rhombohedral BaTiO3, (0001) in-plane biaxial strain of +0.8%
functional: DFT (PBEsol)
calculated band gap: 2.38 eV
lab value: unstrained BaTiO3 (P4mm): band gap = 3.4 eV (bulk)

Na3ZnF6 [No. 12]
functional: HSE06 hybrid DFT
formation energy: -2.33 eV/atom

CuInAl3GaS8 [No. 160]
functional: DFT (PBEsol)
elastic constant C13: 51.33 GPa
elastic constant C33: 170.4 GPa
elastic constant C44: 32.47 GPa
Poisson's ratio (Hill average): 0.312
longitudinal speed of sound in a polycrystal: 6.130 km/s
transverse speed of sound in a polycrystal: 3.202 km/s

Ca2Co2Ge2C [No. 12]
functional: DFT (PBEsol)
calculated band gap: 0.00 eV

Mg5Y [No. 65], under +3.6% shear between [001] and [100]
functional: HSE12s
density of states within about 0.2 eV of the Fermi level: 0.482 states/eV per atom
energy relative to the unstrained cell: 3.505 meV/atom
shear stress: 1.254 GPa

Ti2V2Mn [No. 139]
functional: HSE06 hybrid DFT
volume: 14.1 Å³/atom

TaRh [No. 63]
functional: r2SCAN meta-GGA
density of states within about 0.2 eV of the Fermi level: 0.671 states/eV per atom
mean Fermi velocity: 3.882 10⁵ m/s
Drude plasma energy (mean over directions): 4.530 eV
resistivity times mean free path, ρλ (mean over directions): 11.61 10⁻¹⁶ Ω m²
energy relative to the P4/mmm structure: 18.77 meV/atom

Ga3BN2P2 [P-4m2]
functional: r2SCAN-L
volume: 13.5 Å³/atom

inverse Heusler Fe2CoSi [F-43m], +1.5% biaxial strain in the (001) plane
functional: HISS
calculated band gap: 0.00 eV

Ca3Mg3In2 [P-62m]
functional: N12-SX
remark: doubtful
density of states within about 0.2 eV of the Fermi level: 0.393 states/eV per atom

MoW3 [No. 71], (010) in-plane biaxial strain of -2%
functional: HSE06 hybrid DFT
remark: without LO-TO splitting
highest zone-center phonon frequency: 283 cm-1

Dy4Ni4BiSb3 [P-43m]
functional: HSE06 hybrid DFT
remark: doubtful
density of states within about 0.4 eV of the Fermi level: 0.976 states/eV per atom

CaGa2Te4 [No. 66]
functional: PET-OMat-S (machine-learned potential)
bulk modulus: 23 GPa

CoPt4 [No. 87]
functional: r2SCAN meta-GGA
net magnetic moment: 0.74 μB/atom

CdZn3S3Se [R3m]
functional: DFT (PBEsol)
mean electron effective mass: 0.13 m_e

Bi2ScO4F [C2/m]
functional: r2SCAN+D3(BJ)-ATM
static dielectric constant: 50.2

Ca3CdF4Cl4 [No. 6]
functional: rVV10
formation energy: -2.97 eV/atom

TiSn3Se8 [No. 10], under uniaxial strain of +3.6% in the [100] direction
functional: HSE06+D3(BJ)
density of states within about 0.4 eV of the Fermi level: 0.127 states/eV per atom
energy relative to the unstrained cell: 9.338 meV/atom
uniaxial stress, positive in tension: 3.452 GPa

VAu [No. 129]
functional: r2SCAN+rVV10
remark: doubtful: it includes the strain energy of another functional's geometry
formation energy: -0.06 eV/atom

HfVTi2N4 [No. 139]
functional: PET-OMAD-S (machine-learned potential)
remark: not the ground state
bulk modulus: 263 GPa

CoSi [No. 71]
functional: MACE-MPA-0 (machine-learned potential)
formation energy: -0.42 eV/atom
lab value: CoSi (P213): formation enthalpy = -100 kJ/mol (298 K)

ScHfRuPt [No. 216]
functional: SOGGA
formation energy: -0.85 eV/atom

TaMo8 [No. 139], under 1.5 GPa pressure
functional: DFT (PBEsol)
remark: without LO-TO splitting
highest zone-center phonon frequency: 277 cm-1

Sc3ZnN [No. 176]
functional: DFT (PBEsol)
remark: doubtful
phonon-limited resistivity at 300 K: 87.2 μΩ cm

NbCu2 [No. 139], using the NbNi2 cell parameters
functional: MS2
density of states within about 0.2 eV of the Fermi level: 0.645 states/eV per atom
mean Fermi velocity: 3.771 10⁵ m/s

Tl3NbO4 [Imm2]
functional: optB88-vdW
calculated band gap: 2.55 eV

BaSr2Y4O9 [R3]
functional: SevenNet-l3i5 (machine-learned potential)
bulk modulus: 106 GPa

BaTa2P2 [I4/mmm], on the lattice of BaV2P2
functional: HSE06 hybrid DFT
density of states within about 0.2 eV of the Fermi level: 0.297 states/eV per atom

Cu2ZnGeS3Te [No. 8], under +3% shear between [001] and [010]
functional: DFT-LDA
remark: doubtful: the gap is so narrow that the bands may be crossed or inverted
calculated smallest direct gap: 0.124 eV

V2Pt [No. 69], using the V2Ni cell parameters
functional: DFT-LDA
density of states within about 0.2 eV of the Fermi level: 0.895 states/eV per atom
mean Fermi velocity: 3.621 10⁵ m/s

TaZrCrRu [P4mm]
functional: rev-vdW-DF2
remark: doubtful: it includes the strain energy of another functional's geometry
formation energy: -0.24 eV/atom

SrPtP [No. 187]
functional: DFT (PBEsol)
volume: 21.5 Å³/atom